With GGA-PBE, we obtain for orthorhombic-II HfO2 (at 4.5 gigapascals) a maximum distance from O to its first-shell neighbors of 2.270 Å and a relative change in volume ΔV/V_0 of -1.879 %.